- Nb15AlC16 (Im-3m), dilute Al solute: r²SCAN heat of solution of the dopant 0.45 eV, heat of solution of the dopant at saturation 0.84 eV, change of volume by one atom of the dopant -3.0 Å³, binding energy of the dopant with a vacancy -0.06 eV
- Ta35WN18 (P1), dilute W solute: r²SCAN heat of solution of the dopant 1.00 eV, heat of solution of the dopant at saturation 1.00 eV, change of volume by one atom of the dopant -1.7 Å³, binding energy of the dopant with a vacancy 0.43 eV